Simulation summary

| Crystal | Space group | Case | experimental value | Method | Valence band maximum below the vacuum level [eV] |
|---|---|---|---|---|---|
| alpha-SnO | P4/nmm | sheet, 2 layers | SnO (P4/nmm): ionisation energy 4.65 eV (film, p-type, measured in air, photoelectron spectroscopy in air) | PBE+D3(BJ) | 4.54 |